Calculations on the (111) face of Rh-Ni compound RhNi₃ (#221) (film 4.1 angstroms in thickness) with HSEsol (remark: doubtful: it includes the strain energy of another functional's geometry) yield a γ_surf of 1.86 J/m². Calculations on a neutral Ge vacancy in Pd6Ge2S (P31m) (27-atom cell, from the pure elements) with r2SCAN+SOC yield an E_form of 1.41 eV. With MACE-MPA-0 (machine-learned potential), we obtain for the Ta-Ru compound Ta₅Ru (#12) a lowest q = 0 optical phonon frequency ν_opt (minus sign if imaginary) of 110.3 cm⁻¹. With DFT-r2SCAN, we obtain for K₄BiSb₃S₄Se₄ (#8) (remark: doubtful: it includes the strain energy of another functional's geometry) a ΔH_mix relative to KBiSSe (Cm) and KSbSSe (Cm) of 3.984 meV atom⁻¹. Calculations on a neutral missing Na atom (site 2 of 2) in Na₃BrI₂ (#71) (30-atom simulation cell) with M11 yield a computed widest DOS gap near the Fermi level EF of 5.824 eV and a highest spin moment of any atom of 0.202 μB. Calculations on neutral antisite Ga on the In sublattice (site 3 of 4) in In₄GaAl₂N₇ (indium gallium aluminum nitride) (#8) (28-atom simulation cell) with DD-RSH-CAM yield a computed widest DOS gap near the Fermi level EF of 2.022 eV and a computed gap between the highest occupied and lowest unoccupied levels of 2.022 eV. Calculations on the Zr-Au-Cu-Ni compound ZrAuCuNi₃ (#160) with DFT-r2SCAN yield a formation energy per atom of -0.40 eV per atom. Calculations on Sc2Cu3AgAl6 (P-6m2) with OFR2 yield a N(E) within ~0.4 eV of EF of 0.302 states/eV per atom. With DFT-PBEsol, we obtain for a thin film exposing the (110) face of Zr-Al compound Zr₂Al₃ (film thickness ~9 Å, {210}-oriented with respect to the parent cubic axes, Zn in place of the outermost Al) a mean distance to the closest neighbouring atom of 2.774 angstrom, an out-of-plane distance between the outermost atoms of 8.238 angstrom and a distance from a substituent to the closest unsubstituted atom of the slab of 2.594 angstrom. With DFT-r2SCAN, we obtain for Y3CuAg2 (P4/mmm) a mean atomic volume of 22.8 Å^3/atom. Calculations on Pb substituting for Sc in K₃ScCl₆ (potassium scandium chloride) (#148) (1-in-4 replacement) with TM yield a cell spin magnetic moment of 1 μB and a highest spin moment of any atom of 0.247 μB. Calculations on Ta6Ag3Au (Amm2) with DFT-r2SCAN yield a N(E) within ~0.4 eV of EF of 0.559 states/eV per atom, a VRH shear modulus G of 70.50 GPa, an E_VRH of 187.4 GPa, a ΔH_mix relative to Ta₃Ag₂ (I4/mmm) and Ta₃Au₂ (I4/mmm) of -6.720 meV atom⁻¹, a Hill-averaged Poisson ratio of 0.329 and a longitudinal wave velocity of the polycrystalline aggregate of 4.262 km/s. Calculations on the La-Sc-Zn compound LaScZn₂ (#123) with AM05 yield a N(E) within ~0.2 eV of EF of 1.032 states/eV per atom and an average Fermi velocity of 2.734 10⁵ m/s. Calculations on Cu substituting for Zn in MnZnSnSe₄ (manganese zinc tin selenide) (#74) (1-in-4 replacement) with DFT-HSE06 yield a cell spin magnetic moment of 18.5 μB and a highest spin moment of any atom of 4.493 μB. Calculations on the (001) face of Sn₂Se₃ (tin selenide) (#62) (film 7.1 angstroms in thickness) with r2SCAN+rVV10 (remark: doubtful: it includes the strain energy of another functional's geometry) yield a γ_surf of 0.20 J/m². With MACE-MPA-0 (machine-learned potential), we obtain for Ca2Pd3RhGe2P2 (C2) a B0 of 88 GPa. With WC, we obtain for CdGa₄Sb₄Se (#8) a computed gap between the highest occupied and lowest unoccupied levels of 0.000 eV. With DFT-r2SCAN, we obtain for a neutral missing Sb atom (4-fold site) in Ca₂Pd₄InSb₃ (calcium palladium indium antimonide) (#115) (30 atoms per supercell, pure elements as reference) (remark: doubtful) an E_form of 1.92 eV. Calculations on Au₂AsPO₈ (#5) with DFT-HSE06 yield a mean atomic volume of 15.3 Å^3/atom. Calculations on NbMoN (niobium molybdenum nitride) (#156) with DFT-PBEsol yield a lowest q = 0 optical phonon frequency ν_opt (minus sign if imaginary) of 130.3 cm⁻¹. Calculations on a neutral missing Co atom (next to 7 Co and 5 Cu) in Co-Cu compound Co₅Cu₃ (#42) (32-site supercell, μ_Co at the Co-rich limit) with PET-OMat-S (machine-learned potential) yield an E_form of 1.33 eV. Calculations on Ge substituting for Al (site 1 of 3) in Ru-Ni-Pt-Al compound Ru₂Ni₃PtAl₆ (#123) (with 4.17% germanium) with DFT-r2SCAN yield a N(E) within ~0.4 eV of EF of 0.366 states/eV per atom. With r2SCAN+D3(BJ), we obtain for a L12 VRh₃(111) slab (film 4.3 angstroms in thickness) a work function Φ of 4.97 eV. Calculations on Ru₄Pd₂Ni₂Si₅Ge₃ (#8) with DFT-HSE06 yield a mean atomic volume of 13.8 Å^3/atom. Calculations on the La-Pd-Ni-Cu compound La₂PdNiCu (#11) with DFT-PBEsol yield a B0 of 66 GPa. With MACE-MPA-0+D3(BJ) (machine-learned potential), we obtain for Tl substituting for In in 3R-AgInO₂ (1-in-7 replacement) a substitution energy E_sub of 2.36 eV. With HISS+SOC, we obtain for the (112̄0) face of BaSrF₂ (barium strontium fluoride) (#166) (film 8.8 angstroms in thickness) a computed Eg of 0.00 eV. Calculations on neutral antisite Sn on the Cr sublattice in Cr₄SnSe₈ (chromium tin selenide) (#216) (26-atom simulation cell) with PBEsol+DMFT yield a maximum long-time d-shell magnetic moment in the paramagnetic phase of 3.143 μB and a maximum equal-time d-shell moment of 3.381 μB. With DFT-HSE06, we obtain for the Ca-Mg-Y compound Ca₂Mg₅Y (#139) a N(E) within ~0.4 eV of EF of 0.571 states/eV per atom. With PBEsol+DMFT, we obtain for the Pd-Au compound PdAu (#51) a maximum long-time d-shell magnetic moment in the paramagnetic phase of 0.023 μB and a maximum equal-time d-shell moment of 0.630 μB. With vdW-DF, we obtain for the (001) face of BiGaO₃ (bismuth gallium oxide) (#54) (film 9.9 angstroms in thickness) an IP of 4.57 eV. Calculations on neutral antisite Au on the Sn sublattice (8-fold site) in Ca-Au-Sn compound Ca₃Au₈Sn₃ (#2) (28-atom simulation cell) with DFT-HSE06 yield a N(E) within ~0.4 eV of EF of 0.320 states/eV per atom.